When ScMnPd$_4$ (space group F-43m, No. 216) is calculated with SevenNet-0 (machine-learned potential) (remark: without LO-TO splitting), the highest-frequency Γ mode without LO–TO splitting is 321 cm⁻¹.
When FePdAs (space group P4/nmm, No. 129) is calculated with DFT (PBEsol) (remark: without LO-TO splitting), the highest-frequency Γ mode without LO–TO splitting is 314 cm⁻¹.